{"compound": "RaBaCe2As4", "space_group": "Imma", "method": "r2SCAN+rVV10", "ΔEf [eV per atom]": -1.42}
{"compound": "rhombohedral Be2ScSbO6", "space_group": "R-3", "method": "r2SCAN, quasi-harmonic to first order", "direction-averaged linear expansion coefficient αL(300 K) computed with the r2SCAN functional [ppm/°C]": 3.7, "r²SCAN mean coefficient of linear thermal expansion (CLTE) between 300 and 1000 K [ppm/°C]": 5.3, "average Grüneisen parameter at 300 K (r2SCAN)": 0.75, "r2SCAN thermal pressure coefficient at 300 K [MPa/K]": 2.05}